When HfZr2TiO8 in I-4 is calculated with PBE (remark: doubtful: it includes the strain energy of another functional's geometry), the energy relative to the composition-weighted average of HfZrO4 and ZrTiO4 in their I41/a forms is 1.878 meV/atom.